First-principles data

freestanding (001)-oriented monoclinic ZrO2 (P21/c) thin film with a thickness of 6 cation layers, (2×1) slab cell, clean, 1 Nb-for-Zr and 1 N-for-O substitutions per 54 Å² surface unit cell, dopants in the subsurface cation layer (second from the surface); r²SCAN on r²SCAN+rVV10 geometries (remark: not checked against measurements); Nb dopant solution energy vs. monoclinic NbON taken in and monoclinic ZrO2 expelled 0.328 eV per Nb; ΔE_vac(doped) − ΔE_vac(undoped) with ΔE_vac taken as dopant-side face minus far face 0.15 eV
amorphous In-Ga-O with In:Ga = 1:1, In atom (bonded to 4 O and 2 H; to 5 O without the defect; 1.94 Å from the defect) at an O vacancy holding two H (charge 0; as two H on metals; the missing O was bonded to 3 In and 1 Ga; nearest metals In at 1.9 Å, In at 2.1 Å, Ga at 2.4 Å, In at 2.5 Å and In at 3.9 Å); LAK on r²SCAN geometries (remark: such values missed their lab check, which had only other elements; a learned potential made the glass); ¹¹⁵In NQCC (C_Q) -237 MHz